First-principles data

We ran transition-state theory on optB88-vdW//r2SCAN+rVV10 (no better than guessing on published processes) on the initial uptake of MoCl5 after the inhibitor butanal (100 Pa; a layer with a one-molecule gap in each cell wherever it stays) on adsorbate-free Mo(110) against model SiOCH (methylated a-SiO₂, 2.8 Si-bound CH₃ and 1.4 OH per square nanometre) (p_precursor = 10 Pa) (remark: r2SCAN+rVV10 missed its lab check on sticking probabilities; first steps on ideal surfaces, not a film's selectivity; one patch of a glass that a learned potential made; the limits are for a further step that takes 1 s or no time; the slab may have a lower form; this approach missed its lab check on selectivity; uptake on Mo(110) is rough) and found that its lower bound on the base-10 logarithm of the uptake rate on Mo(110) relative to SiOCH at 250 °C is -0.5, its lower bound on the base-10 logarithm of the uptake rate on Mo(110) relative to SiOCH at 400 °C is -1.2, its lower bound on the base-10 logarithm of the uptake rate on Mo(110) relative to SiOCH at 550 °C is -2.1, its upper end of the range of log10(rate on Mo(110) / rate on SiOCH) for uptake at 250 °C is 2.3, its upper end of the range of log10(rate on Mo(110) / rate on SiOCH) for uptake at 400 °C is 2.9 and its upper end of the range of log10(rate on Mo(110) / rate on SiOCH) for uptake at 550 °C is 3.2.